Crystal & Space group & System & Functional & Remark & Result \\
\hline
PtAuAg2 & R-3m & - & PET-OMat-S (machine-learned potential) & - & VRH shear modulus G 35.33 GPa; Hill Young's modulus EH 97.40 GPa; single-crystal elastic constant C11 206.4 GPa; single-crystal elastic constant C12 112.2 GPa; single-crystal elastic constant C13 93.02 GPa; single-crystal elastic constant C33 193.8 GPa \\
AsS2 & - & neutral S monovacancy (next to 1 S) in a sheet, supercell of 30 atoms & vdW-DF2 & - & E_vac − E_CBM 4.1 eV \\
nickel silicide NiSi2 & #225 & (311) facet, slab thickness = 9.8 Å & hybrid DFT (HSE06) & doubtful: it includes the strain energy of another functional's geometry & specific surface energy 1.4 J/m² \\
CaPd4In2 & P42/mnm & (100) surface, 3.9 Å film & r²SCAN+rVV10 & - & work function 4.2 eV \\
intermetallic VMo2 & #63 & - & DFT-PBEsol & - & softest optical mode frequency at q = 0 (negative if unstable) 153.1 cm-1 \\
niobium gallium carbide Nb2GaC & #160 & neutral Nb monovacancy (site 1 of 2), supercell of 28 atoms & MS-PBEl & - & DOS within ~0.4 eV of EF 0.354 states/eV per atom \\
intermetallic Ir3CuAl4 & #123 & - & DFT (r2SCAN) & - & unit-cell edge length a 2.970 angstrom; c-axis length 12.04 angstrom \\
Sc6GeAs2Te3 & P-1 & neutral Ge-on-Sc antisite (next to 3 As and 3 Te), 36-atom cell & DFT (r2SCAN) & - & mean radial displacement of the defect's first coordination shell (positive outward) 0.012 angstrom; maximum host-atom displacement Δr_max 0.067 angstrom \\
Ti2Ru3Ga & P-3m1 & (10-10) surface, 11.1 Å film & DFT (r2SCAN) & - & calculated band gap 0.0 eV \\
Sc4PSe2S & P2/m & neutral Se vacancy (site 2 of 2), 32-atom cell, from the pure elements & DFT-PBEsol & - & defect formation energy 3.7 eV \\
Au4ZnCdSi2Se8 & #6 & - & DFT (r2SCAN) & doubtful & effective mass of electrons 0.37 m0 \\
intermetallic Co5Ag3 & #65 & - & hybrid DFT (HSE06) & - & calculated band gap 0.0 eV \\